Computed values

Crystal, Symmetry, Case, Functional, Remark, Result
MoO2Br2* → MoOBr2* + O* step on Si-terminated Mo3Si(110) at a CH3 precoverage of 7.4 nm⁻², -, surface cell area 1.35 nm², optB88-vdW//rev-vdW-DF2, "the same calculation in rev-vdW-DF2 missed its lab check on clean surfaces' barriers; the layer has a lower arrangement that the search missed; the layer rearranges into a higher form than its reference, and a lower one may exist", "energy of the activated complex relative to the reactant in the gas phase -0.49 eV; TS energy shift, covered minus clean surface, gas-referenced 2.09 eV"
amorphous Si3N4 with NH2 and NH surface densities of 4.3 and 4.3 nm⁻², -, "etch step (*N)3SiF + HF(g) → (*N)2SiF2 + *NH (HF breaking the Si-N back bond, with a neighbouring group of the surface as the proton's relay), central Si with r(Si–F) = 1.60 Å and r(Si–N) = 1.73, 1.76, 1.78 Å before reaction, scissile bond 1.78 Å, A_cell = 1.16 nm²", HSE06-D3(BJ)//r²SCAN+rVV10, "one patch of a glass that a learned potential made; one site of one small amorphous model; the surface is metastable, as it has a lower form", "theoretical E_gap (thin slab, incl. surface states, before reaction) 4.57 eV; HOMO level of the slab before the etch step (E_vac = 0) -5.57 eV; E_LUMO (slab, before reaction, vs. vacuum) -1.00 eV"
B3 aluminum arsenide, -, "O–Si complex (O_{As}–Si_{Al}), charge 0, C3v symmetry, local vibrational mode: the 4th highest of 8, 2-fold degenerate, in a phonon gap", r2SCAN, -, kinetic energy distribution (KED) fraction for the 3rd most contributing of 3 Al atoms located 1.90 Å from the defect O 0.04; KE(As)/KE(mode) for As at 2.45 Å from defect Si (higher ratio of 2 such atoms) 0.02; fractional contribution to the mode's kinetic energy from the smaller contributor of 2 arsenic atoms 2.45 Å from the defect's silicon 0.02; squared amplitude of the normalized mass-weighted eigenvector on an As atom close to the defect 0.02
Mg substituted for one N atom 4.8 Å below the N-terminated ε-TaN(10-11) surface, -, -, rev-vdW-DF2, "this method missed its lab check on pure metals; metastable, as a structure with a displaced host atom lies over 1 eV lower", "defect formation energy of substitutional Mg at N site, referenced to elemental solid Mg and gaseous NH3 minus 3/2 H2 10.01 eV"
Si(100)-(2×1):H with one H on each dimer atom, -, "etch step F(g) → F (on its neighbour Si), with the surface's Si-Si parted (the first reaction of F• near the Si-Si back bond of (*Si)2(*SiH)SiF), 1.18 nm² surface cell", r²SCAN+rVV10, this method missed its lab check on barriers; another bond may react more easily; no saddle was found; semilocal DFT tends to lower or remove radicals' barriers, ETS − EIS 0.00 eV
amorphous Ga-Zn-O with Ga:Zn = 1:5, -, "O atom (bonded to 4 Zn at 1.88 to 2.08 Å) (the lower in coupling of 2 such), quenched sample no. 4, free of defects", r2SCAN, such values missed their lab check; a learned potential made the glass, ¹⁷O quadrupolar coupling constant C_Q 2.72 MHz; η (EFG) 0.34
Si–O bond cleavage in the low-k organosilicate cluster model Si(CH3)2(OH)–OSi(OH)3 by F⁻ with NH4⁺ in aqueous solution, -, "associative mechanism, 3 additional explicit waters, preformed etchant complex at 1 mol/L", ωB97M-V/SMD//B3LYP-D4, this method missed its lab check, Gibbs free energy barrier at 25 °C (largest rise from the reactants or any preceding minimum) 69.2 kJ mol⁻¹; log10 of the per-bond transition state theory rate in s⁻¹ at 25 °C with 1 M preformed etchant complex 0.7
aqueous cleavage of the In-N bond of InF2(H2O)-NHIn(OH)2(H2O) (a cluster model of InN) by H2O2 (keeping its O-O bond), -, "3 extra explicit H2O, [etchant] = 1 M, incoming ligand coordinates to the metal first", PBE0-D3(BJ)/SMD//B3LYP-D4, "this method missed its lab check; the change with temperature is unreliable; the metal has fewer neighbors than in many solids, so may react far more easily than its film; the metal may hold too few waters; ωB97M-V's barriers on metals are below measured ones; forms with a further bridge, which can be much lower, were left out", "log₁₀(k_TST/s⁻¹) per bond (80 °C, [etchant] = 1 M) 3.2"
amorphous GeSe network, -, "reaction Ge-Se + HCl → Ge-Cl + H-Se of one molecule with one Ge-Se bond, single typical bond, r = 2.43 Å, nearest neighbors 2 Se + 1 Ge for the attacked Ge and 2 Ge for the leaving Se, θ(Ge–Se–Ge) = 104°", r²SCAN+rVV10, this method missed its lab check on reaction energies; a learned potential made the glass; the attacked bond doesn't fully break, "reaction free energy (25 °C, 1 bar of each gas) 1.05 eV; reaction free energy (400 °C, 1 bar of each gas) 1.59 eV; reaction free energy (900 °C, 1 bar of each gas) 2.27 eV"
SiC, F-43m, "Nb on Si's site at the perfect screw dislocation, Burgers vector 1/2⟨110⟩, line along ⟨110⟩, core structure: glide set, reconstructed with a double period, one defect per 12.3 Å of line", HSE06 on r²SCAN geometries, the same calculation in r2SCAN missed its lab check in Si, binding energy to the dislocation in charge state +1 (positive = attractive) 1.25 eV
amorphous InGaZnO4 with 6.9 OH per nm², -, "band of the Ga-F stretch of F bonded to Ga and W (mixed with the Zn-O stretch of OH bonded to two Zn; one mode per cell) at the reacting site before the step O-H* + O-WF5* → (O)2WF4* + HF (earlier: WF6 binds at O-H and loses F as HF), 1.2 nm² cell", PBEsol, "one small patch, and a learned potential made the glass", avg. bond length (stretching bonds) 1.967 Å
orthorhombic Pmc2₁ MgZnO2 with Nb at 2.6×10²¹ cm⁻³ on 12.5% of Mg sites, -, "ordered-alloy model, periodic arrangement of neutral dopant atoms, cell size and shape as in the undoped r2SCAN bulk", r2SCAN, not checked against measurements, mean normal strain (εxx + εyy + εzz)/3 on freeing the cell 0.845 %; fractional change in lattice parameter a upon cell relaxation 1.633 %; strain along the b axis on full cell relaxation 1.358 %; eigenstrain along the c axis -0.454 %; relative change in lattice parameter per unit dopant concentration 3.19 Å^3; theoretical bandgap shift caused solely by the dopants' lattice strain -0.052 eV
"amorphous multicomponent oxide with In, Ga and Zn cations in a mole ratio of 2:3:1", -, "O atom (neighbours Zn at 1.98 Å (which has 4 O), In at 2.11 Å (5 O), In at 2.11 Å (6 O)), no defects, quench #8, broadening = 1 eV, energy calibrated to expt. ZnO peak", r²SCAN with half a core hole, such values missed their lab check; a learned potential made the glass, 5th peak energy in O K-XANES (of 5 peaks) 543.9 eV
amorphous Ga-Zn-O with Ga:Zn = 2:1, -, "Zn atom (bonded to 4 O at 1.92 to 2.24 Å), quenched sample no. 5, free of defects", HSE06 on r²SCAN geometries, such values missed their lab check; a learned potential made the glass, C_Q(⁶⁷Zn) 38.8 MHz
amorphous GeO2 network, -, "one H2 molecule, at one cell's bottleneck, in a ring of 9 Ge and 9 O atoms, centred 2.29 Å from the nearest atom of the undisturbed glass, closest contact H to O 2.42 Å", r²SCAN+rVV10, "not checked against measurements; a learned potential made the glass; the top is approximate, as no saddle converged", "bottleneck energy of the easiest permeation path through the glass, relative to the permeant in vacuum 0.20 eV; diffusion barrier (highest point on the lowest-barrier path through the glass, relative to the lowest-energy site) 0.35 eV; zero-point energy correction to the permeation barrier 0.09 eV"
tetragonal perovskite PTO, -, Au atom occupying a Ti lattice site, HSE06, -, most positive stable charge 1 e; minimum stable charge state -3 e
a-HfO2 with F coverage of 6.7 nm⁻², -, "F atom (bonded to Cl; F-Cl 1.70 Å) of intact adsorbed ClF3, adsorption density 0.84 nm⁻²", HSE06 ΔSCF on r²SCAN+rVV10 geometries, "not checked against measurements; one small patch, and a learned potential made the glass; the surface is metastable, as it has a lower form; partly dissociated, with a bond stretched by over 18%; at best metastable, as a reacted form is lower; less sure, as electrons probably drifted into a level that the hole pulls down", ΔBE(F 1s) vs. F bonded to Cl at 1.61 Å in ClF3(g) -4.34 eV
Ge(110) with a monolayer of H (one on each outermost Ge atom), -, "etch step (*Ge)(*GeH)Ge(OH)2 + H2O(g) → (*GeH)Ge(OH)3 + *GeH (H2O breaking the Ge-Ge back bond; once the site has reacted with 1 H2O), 1.36 nm² surface cell", r²SCAN+rVV10, this method missed its lab check on barriers, activation energy Ea with respect to the adsorbed reactant state 1.07 eV; TS energy relative to isolated reactants 0.59 eV; Ea (reverse) 0.98 eV
Li on Zr's site in amorphous ZrB2, -, mean over sites, r2SCAN, a learned potential made the glass, Bader charge of Li 0.86 e; atomic volume of Li from Bader analysis 3.3 Å^3; magnetic moment per Li atom 0 μ_B; first-neighbour distance of the Li atom 2.33 Å
V_Si-4H complex near the Si2N2O/Si(001) interface, -, distance from interface 1 into the Si: 3.5 Å, HISS, one site in one model; a broken-symmetry spin state; not checked against measurements, passivation energy relative to H2 molecules (negative if exothermic) with the Fermi level at Si midgap -4.26 eV
gaseous GePhCl3, -, name: trichloro(phenyl)germane, G0W0@ωB97X-D3(BJ)//ωB97X-D3(BJ), -, "binding energy of occupied level 1 counted down from the HOMO, degenerate levels counted once 9.9 eV; binding energy of occupied level 2 counted down from the HOMO, degenerate levels counted once 11.4 eV; binding energy of occupied level 3 counted down from the HOMO, degenerate levels counted once 11.7 eV; binding energy of occupied level 4 counted down from the HOMO, degenerate levels counted once 11.9 eV; binding energy of occupied level 5 counted down from the HOMO, degenerate levels counted once 12.4 eV; binding energy of occupied level 6 counted down from the HOMO, degenerate levels counted once 12.9 eV"
hafnium monocarbide (HfC), Fm-3m, "dissolved Al, rich limits from the elemental reference phases or the onset of spontaneous vacancy formation, neglecting secondary compound phases", PBEsol on r²SCAN geometries, the same calculation in r2SCAN missed its lab check; this route is in doubt, "equilibrium activation energy Q for diffusion via Hf vacancies in the Hf-rich limit, measured from its lowest-energy site 11.97 eV; equilibrium activation energy for diffusion by the Hf vacancy mechanism, relative to its most stable site (C-rich limit) 10.75 eV"
elementary step CCCH2CH2CHO* + O* → CCCH2CH2CO* + OH* on Ir(100), -, -, RPBE//rev-vdW-DF2, not checked against measurements, ΔE of reaction with adsorbates at infinite separation -0.82 eV
ordered In0.5Al0.5P, P-4m2, Ir atom occupying an In lattice site, r²SCAN with HSE06 band edges, "spin-orbit coupling matters here, and is left out; less sure for a partly filled d or f shell", trap level Et − Ev (+/0) 0.83 eV; trap depth Ec − Et (+/0) 1.44 eV; trap level Et − Ev (0/−) 1.38 eV; trap depth Ec − Et (0/−) 0.88 eV